compound & symmetry & functional & result \\
\hline
MgZn3O4 & Cm & HSE06 with independent particles & Abbe number on HSE06's bands 19.9; electronic permittivity by independent particles on HSE06's bands 3.23; absorption coefficient at 248 nm on HSE06's bands 11.65 per μm \\
trigonal cobalticyanic acid & P$\bar{3}$1m, no. 162 & DD-r2SCANH & calculated band gap 9.14 eV \\
tetragonal Ba$_{5}$OS$_{4}$ & I4, no. 79 & rev-vdW-DF2 & net magnetic moment 0.00 μB per atom \\
FeTe6O13 & R-3 & r2SCAN+U & volume 14.6 Å³ per atom \\
trigonal Zn$_{2}$SrSb$_{2}$ & P$\bar{3}$m1, no. 164 & r2SCAN, with independent particles & film's extinction coefficient k at 365 nm 2.96; film's refractive index n at 365 nm 3.46 \\
cubic ordered In$_{0.75}$Ga$_{0.25}$P & P$\bar{4}$3m, no. 215 & Boltzmann equation in r2SCAN & share of the lattice thermal conductivity that is tunnelling between modes at 300 K by the Boltzmann equation in r2SCAN 0.34 %; ratio of the best direction's lattice thermal conductivity to the worst's at 300 K by the Boltzmann equation in r2SCAN 1.00; lattice thermal conductivity in its worst direction at 300 K by the Boltzmann equation in r2SCAN 49.12 W/(m K); mean width of the phonons, as a share of their frequency, in r2SCAN at 300 K 0.3 %; mean lattice thermal conductivity in r2SCAN at 300 K 49.12 W/(m K) \\
orthorhombic Sn$_{2}$Sr$_{3}$O$_{7}$ & Cmcm, no. 63 & r2SCAN meta-GGA & electronic permittivity by r2SCAN 3.76 \\
tetragonal CoTa$_{4}$As & P4/mcc, no. 124 & r2SCAN+rVV10 & bulk modulus 229 GPa \\
tetragonal Zn$_{2}$AgBO$_{4}$ & I$\bar{4}$2m, no. 121 & G0W0@r2SCAN, with spin-orbit coupling where it matters, at 300 K & density-of-states mass of the electrons by G0W0 0.29 mₑ \\
tetragonal Ta$_{5}$Ge$_{3}$ & I4/mcm, no. 140 & r2SCAN meta-GGA & spin polarisation of the current, negative for the minority spin 0.00 %; lowest plasma frequency of any direction 2.20 eV; highest plasma frequency of any direction 2.81 eV; resistivity times mean free path 28.3 10⁻¹⁶ Ω m²; resistivity times mean free path, along the best axis 24.2 10⁻¹⁶ Ω m²; resistivity times mean free path, along the worst axis 30.9 10⁻¹⁶ Ω m² \\
trigonal Sb$_{3}$Te$_{2}$ (0001) surface & P$\bar{3}$m1, no. 164 & r2SCAN meta-GGA & surface energy 0.07 J/m² \\
monoclinic In$_{2}$Na$_{2}$GeSe$_{6}$ & Cc, no. 9 & r2SCAN+rVV10 & shear modulus 9 GPa; Young's modulus 24 GPa \\